Q: What does DFT (PBEsol) give for Tc3Ge [P42/mnm]?
A: The B0 is 287 GPa.